Calculated properties

| Crystal | Space group | Case | Method | M_tot per cell [μ_B] | max. atomic spin moment ms [μ_B] |
|---|---|---|---|---|---|
| BaGa2O4 | Cc | Sn substituting for Ga (SnGa) (site 1 of 2), 1 in 8 | r2SCAN+rVV10 | 1 | 0.157 |
| GaAl7Sb8 | P3m1 | Ti substituting for Al (TiAl) (site 3 of 7), 1 in 21 | PBE0-1/3 | 1 | 0.954 |